Computed values

(100)-oriented Si0.5Ge0.5 in the 2×1 dimer reconstruction with one chemisorbed Cl at every dimer atom, surface Cl atom (bonded to Si and Ge; 0.8 Å below the adsorbate-free surface's top heavy atom) beside intact adsorbed O2, adsorbed at a surface density of 0.82 × 10¹⁴ per cm² by r2SCAN on r2SCAN+rVV10 geometries (remark: one random arrangement of the alloy; at best metastable, as a reacted form is lower; a bond of the surface opens) => ground-state Bader charge of Cl -0.66 e, Bader atomic charge q(Cl) in the core-hole final state, hole charge counted -0.03 e